Computed values

formula & symmetry & system & method & result \\
\hline
Cs2BaIn2I6 & C2/m & - & r2SCAN+rVV10 & theoretical lowest direct bandgap 2.66 eV; theoretical Eg^SOC 2.59 eV \\
ZnSe & R3m & - & r2SCAN & mean Bader atomic volume of zinc 14.6 Å³; mean Bader atomic volume of selenium 30.8 Å³ \\
Ba4CoTi2O10 & Cmce & - & r2SCAN+U & ΔEf -2.95 eV atom⁻¹ \\
SrCuSb & P-6m2 & - & r2SCAN+rVV10 & interband contribution to ε2 at 3 eV 10; interband contribution to ε2 at 5 eV 6.6 \\
YCo2P2 & P-3m1 & - & r2SCAN & theoretical bandgap 0.00 eV \\
Li4CeO4 & Cmcm & - & HSE06 & theoretical lowest direct bandgap 3.70 eV; theoretical Eg^SOC 3.62 eV; theoretical direct gap Eg,dir with spin-orbit coupling included 3.62 eV \\
Mg6Ag2Zn & Immm & - & r2SCAN & ρ × λ (worst axis) 19.9 ×10⁻¹⁶ Ω m² \\
MgMn2AlGe2 & P4mm & - & r2SCAN & ΔEf -0.20 eV atom⁻¹ \\
LaPd2Ge3 & I4/mmm & - & r2SCAN & La 5d partial density of states at the Fermi level per eV per La atom 0.74; La 4f partial density of states at the Fermi level per eV per La atom 0.10; Pd 4d partial density of states at the Fermi level per eV per Pd atom 0.28; Ge 4s partial density of states at the Fermi level per eV per Ge atom 0.043; Ge 4p partial density of states at the Fermi level per eV per Ge atom 0.37 \\
Nb4Ru7Ge6 & Im-3m & - & r2SCAN & Ge 4p electron count per atom (filled states) 2.8; EF-referenced center of mass of the occupied Ge 4p partial DOS -4.06 eV \\
orthorhombic perovskite GdRhO3 & - & - & r2SCAN shifted to the HSE06 gap & refractive index in the long-wavelength limit 2.64; optical permittivity ε_opt 6.96; refractive index at 589 nm 2.87; Δn (long-wavelength limit) 0.129; birefringence (λ = 589 nm) 0.188; photon energy at which the direct absorption coefficient reaches 1 μm⁻¹ 2.72 eV \\
Sr13Al14 & C2/m & - & r2SCAN & volume magnetization μ0M 0.016 T; spin polarization of the density of states at the Fermi level -12 % \\
C9H9NO2S & P-1 & - & r2SCAN+rVV10 shifted to the HSE06 gap & refractive index in the long-wavelength limit 1.73; optical permittivity ε_opt 3.00; refractive index at 589 nm 1.77; Δn (long-wavelength limit) 0.311; birefringence (λ = 589 nm) 0.342; Abbe coefficient 29 \\
Zr9Mo4Pd & P63/mmc & - & r2SCAN & density of states at the Fermi level 1.01 per eV per atom \\
SrZnAl2 & Cmcm & - & r2SCAN & incompressibility 48 GPa \\
Sc2MnRu5Si2 & P4/mbm & 99Ru Mössbauer parameters & r2SCAN & mean IS (vs. metallic Ru) -0.27 mm/s \\